DFT (PBEsol) predicts that AlInGa2O6 (Cm) has an effective mass of electrons of 0.24 m₀.

DFT (PBE) gives CoAg (P-6m2, hexagonal) a mean atomic volume of 14.6 Å³ per atom.

DFT (PBEsol) gives NaAgCl2 (P3m1, trigonal) a cell parameter a of 3.948 Å and a cell parameter along the c axis of 18.71 Å.

DFT (PBEsol) predicts that a neutral Li-on-Na antisite in NaLiNb2O6 (R3, rhombohedral) (40-atom cell) has a theoretical largest eigenvalue gap in the neighborhood of the Fermi level of 3.172 eV and a theoretical E_gap (HOMO-LUMO) of 3.172 eV.

DFT (PBE) gives a neutral O vacancy defect (next to 2 Ti) in BaTiO3 (Pm, monoclinic) (30-atom cell, from the pure elements) a formation energy E_f of 5.40 eV.

DFT (PBE) gives a thin (100)-oriented layer of TiSi2 (about 7 Å thick, with Zr for the outermost Ti) an E_vac − E_F of 3.64 eV.

DFT (PBE) gives the (10-10) facet of Ta2NbN3 (P-62m, hexagonal) (4.5 Å film) an E_vac − E_F of 4.66 eV.

PBE+D3(BJ) gives Cl substituting for O in alpha-PtO2 (P-3m1) (1 in 18) a cell parameter a of 3.167 Å, a cell parameter along the c axis of 4.358 Å, a doped-site bond distance d_avg, averaged over the 3 nearest neighbours of 2.359 Å and a change in average atomic volume of 6.456 %.

vdW-DF gives As2Se3 (P2_1/c, monoclinic) a theoretical direct gap E_g,dir of 1.190 eV. When As2Se3 (phase not stated) is measured, the smallest direct gap is 2.2 eV (single crystal, optical absorption and photoconduction).

r2SCAN meta-GGA gives Al3InPAs2Sb (Amm2) a mean atomic volume of 20.1 Å³ per atom.

DFT-LDA gives the (101) surface of θ-Al2Cu (I4/mcm) (9.4 Å film) a mean density of states in a window of roughly ±0.2 eV centred on E_F of 0.385 states/eV per atom.

rSCAN predicts that Zr3TiSi4 (Pm, monoclinic) has a mean density of states in a window of roughly ±0.4 eV centred on E_F of 0.322 states/eV per atom.